DFT results

Ba2CrNbO6 (space group R-3m) by r2SCAN meta-GGA => formation energy -3.01 eV atom⁻¹
CaCd$_2$Al$_2$ (space group No. 139) by r2SCAN meta-GGA => mass per unit volume 4.72 g/cm³, energy relative to competing phases 32 meV atom⁻¹, E$_{coh}$ 2.49 eV atom⁻¹, DOS at E$_F$ 0.29 per eV per atom
SrZn2P2 (space group P-3m1) by r2SCAN meta-GGA => clamped-ion permittivity ε$_∞$ computed with the r2SCAN functional 9.52
CsLiSi$_2$ (space group No. 122) by r2SCAN meta-GGA => formation energy -0.14 eV atom⁻¹